Simulation summary

Calculations on a surface Si atom (bonded to 4 Ni and Si, and to Ge of the adsorbate; level with the adsorbate-free surface's top heavy atom) beside intact adsorbed GeCl4 on bare NiSi(010), in the setting Pnma, whose b is the shortest axis (coverage 0.89 per nm²) with r2SCAN on r2SCAN+rVV10 geometries (remark: the thin slab distorts; the surface is metastable, as it has a lower form; partly dissociated, with a bond stretched by over 18%; at best metastable, as a reacted form is lower) yield a Si Bader charge (ground state) of 0.37 e and a Bader charge of Si with the core hole (hole charge included) of -0.46 e.
With r2SCAN on r2SCAN+rVV10 geometries, we obtain for a Si atom (bonded to 4 Cl, and to 2 N of the surface) of intact adsorbed SiCl4 on AlN(10-10) with one NH2 on each surface Al atom and one H on each surface N atom (coverage 1.08 per nm²) a Si Bader charge (ground state) of 2.90 e, a Bader charge of Si with the core hole (hole charge included) of 2.19 e and an increase in the adsorbate's Bader electron population with the core hole (an overestimate of the charge transfer) of 0.51.
With r2SCAN on r2SCAN+rVV10 geometries, we obtain for a Si atom (in ClH2OSi; bonded to H, O and Cl, and to O of the surface) of the adsorbed product of the step O-SiHCl2* + H2O → O-SiHCl(OH)* + HCl (earlier: SiHCl3 binds at O-H and loses Cl as HCl) on amorphous InGaZnO4 with 6.9 OH per nm² (coverage 0.86 per nm²) (remark: one small patch, and a learned potential made the glass; the surface is metastable, as it has a lower form; the product may have lower forms) a Si Bader charge (ground state) of 2.99 e, a Bader charge of Si with the core hole (hole charge included) of 2.78 e and an increase in the adsorbate's Bader electron population with the core hole (an overestimate of the charge transfer) of 0.30.
With r2SCAN on r2SCAN+rVV10 geometries, we obtain for a Si atom (in H2ISi; bonded to 2 H and I, and to O of the surface) of reacted SiH2I2 (split into H2ISi (on O and Ti) and I (on Ti)) on clean anatase TiO2(101) surface (coverage 0.86 per nm²) (remark: other products may be lower) a Si Bader charge (ground state) of 2.67 e, a Bader charge of Si with the core hole (hole charge included) of 1.89 e and an increase in the adsorbate's Bader electron population with the core hole (an overestimate of the charge transfer) of 0.31.